| Formula | Case | Method | Remark | Result |
|---|---|---|---|---|
| (10-10)-oriented 180° domain wall in Zn0.750Mg0.250O with the wurtzite structure | IDB*-type inversion domain wall (zigzag), one random occupation of a 216-site cell | r2SCAN+rVV10 | - | Zn mean bond length (domain interior) 1.970 angstrom; Mg mean bond length (domain interior) 1.959 angstrom; lav(Zn), domain wall 1.968 angstrom; lav(Mg), domain wall 1.957 angstrom |
| single gas-phase pair of neutral Al and P atoms | lowest-energy state found, separate α and β spatial orbitals | scalar-relativistic ωB97M-V | unlike r2SCAN's | net number of unpaired spins at a separation of 0.125 Å 2; net number of unpaired spins at a separation of 0.4 Å 2 |
| ordinary oxygen site in the vicinity of the interface of amorphous Al2O3 on amorphous InGaZn4O7 | 6.4 Å into the amorphous InGaZn4O7 from interface 1, total charge +1, reaction: O-H → H on another O, sought towards the channel's middle | r2SCAN + transition-state theory with a kT/h prefactor | one path at one site in one model; the products have a lower arrangement; not checked against measurements | log10 of the reverse-reaction rate per second with zero-point vibrational energy correction, 125 °C 8.4; log10 of the reverse-reaction rate per second with zero-point vibrational energy correction, 400 °C 10.5 |
| amorphous form of InGaZnO4 | H atom (neighbours Ga at 1.67 Å (which has 3 O), Zn at 1.69 Å (3 O); nearest O at 2.48 and 2.51 Å; H at 2.27 Å) at an O vacancy holding two H (charge 0; as two H on metals; the missing O was bonded to 3 In and 1 Ga; nearest metals Ga at 1.7 Å, In at 2.1 Å, In at 2.3 Å, In at 2.6 Å and Zn at 3.4 Å) | LAK on r2SCAN geometries | such values missed their lab check, which had only other elements; a learned potential made the glass | C_Q (e²qQ/h) of ²H 0.098 MHz; ηQ 0.03 |
| decomposition of surface-bound WO2I to surface-bound WOI and oxygen adatom on W(110) | - | harmonic transition-state theory on r2SCAN+rVV10//rev-vdW-DF2 | the same calculation in rev-vdW-DF2 missed its lab check on barriers; the saddle has no imaginary mode on a rigid slab | log10 of the rate constant of the forward reaction in s⁻¹ at 200 °C 8.7; log10 of the rate constant of the forward reaction in s⁻¹ at 300 °C 9.3; log10 of the rate constant of the forward reaction in s⁻¹ at 400 °C 9.8; log10 of the reverse rate constant in s⁻¹ at 300 °C, per site at unit coverages -0.2 |
| β-Si3N4(0001) surface terminated with 6.0 NH2 and 6.0 NH per nm² | gain peak (mostly the bend of NH bonded to two Si; the lower in wavenumber of 2 such) in the infrared difference spectrum (after less before, reacting groups only, field normal to the surface, 20 cm-1 line width) of the step N-H* + Si(nPr)Cl3 → N-Si(nPr)Cl2* + HCl, supercell cross-section 1.5 nm² | r2SCAN+rVV10 | not checked against measurements; the product may have lower forms | IR intensity increase ΔI per cell, as one line of the same peak height 6.0 km/mol |
| the product complex of the gas-phase abstraction TaI5 + H → TaI4 + HI | doublet | ωB97X-D3(BJ) | - | r(Ta–I) of the scissile bond 2.92 angstrom; Mayer bond order of the Ta–I bond broken in the reaction 0.45; H-I bond distance (bond that forms during the reaction) 1.62 angstrom; H-I Mayer bond order (bond formed by the reaction) 0.95 |
| gaseous SF5⁺ | singlet, cation of: sulfur pentafluoride | ωB97X-D3(BJ) | - | ZPVE 0.500 eV; smallest harmonic wavenumber 182 cm-1; highest vibrational frequency in the harmonic approximation 1091 cm-1 |